Compound & Space group & System & Theory & Result \\
\hline
CaRh$_{3}$Ga$_{2}$ & P6/mmm & - & PBEsol & electrical resistivity of a square nanowire 8 nm wide at 300 K 14.1 μΩ·cm \\
Pt$_{2}$HfS$_{6}$ & P$\bar{3}$1m & - & r2SCAN+rVV10 & mass per unit volume 6.69 g/cc; signed distance to the hull of all other phases (positive above) 84 meV/atom; E$_{coh}$ per atom 4.97 eV/atom \\
ScVB$_{4}$ & P6/mmm & - & r²SCAN & ρ$_{ph}$(300 K) along the best-conducting direction (r2SCAN) 8.87 μΩ·cm; resistivity anisotropy ρ$_{max}$/ρ$_{min}$ (r2SCAN) 2.15; phonon-limited resistivity at 77 K from the Ziman formula (r2SCAN) 0.35 μΩ·cm; r2SCAN phonon-limited TCR at 300 K 0.546 % per K; r2SCAN Drude scattering time τ at 300 K 29.6 fs; Drude plasma frequency calculated with r2SCAN 3.91 eV \\
MoTc4AlSi2 & I4/mcm & - & r²SCAN & total magnetic moment per atom 0.0 μB/atom \\
Os$_{2}$GeP$_{2}$S & Pm & - & HSE06 & E$_{f}$ -0.5 eV/atom \\
Mg3Ti5N8 & R-3m & - & r²SCAN & B$_{0}$ 241 GPa \\
Cs$_{2}$SrVF$_{6}$ & Fm$\bar{3}$m & - & a learned potential, Reuss's bound at 300 K, on a structure that the potential relaxed and DFT didn't & Reuss-averaged bulk modulus B$_{R}$ at 300 K (ML potential) 56.6 GPa \\
Co$_{7}$Pt$_{6}$(10$\bar{1}$7) & R$\bar{3}$m & - & r²SCAN & specific surface energy 2.0 J/m² \\
TaAsO5 & P-1 & - & r²SCAN & volume 11 A^3/atom \\
MgCd3Sb8 & C222 & temperature: 300, bands: hse06, doping: 19 & Boltzmann transport at a constant relaxation time (r2SCAN's bands fitted to HSE06's, with spin-orbit coupling) & S (n$_{e}$ = 10¹⁹ cm⁻³, T = 300 K, constant τ) -113 uV/K; conductivity mass of electrons (n = 10¹⁹ cm⁻³, T = 300 K) 0.18 mₑ; n-type complexity factor N$_{v}$*K* at 300 K and n = 10¹⁹ cm⁻³ 1.1; power factor S²σ at optimal electron doping at 300 K for a relaxation time of 10 fs 2.0 μW/(cm K²); (S²σ)_max for electron doping along the highest-PF axis (CRTA, τ = 10 fs, T = 300 K) 3.5 μW/(cm K²); n-type PF_best/PF_worst at 300 K and the optimal doping for the best axis 3.1 \\
NaMgN & R3m & - & r2SCAN+rVV10 & mass per unit volume 2.25 g/cc; signed distance to the hull of all other phases (positive above) 209 meV/atom; E$_{coh}$ per atom 2.94 eV/atom \\
ScBe2C2 & P-3m1 & - & r²SCAN & volume 9 A^3/atom \\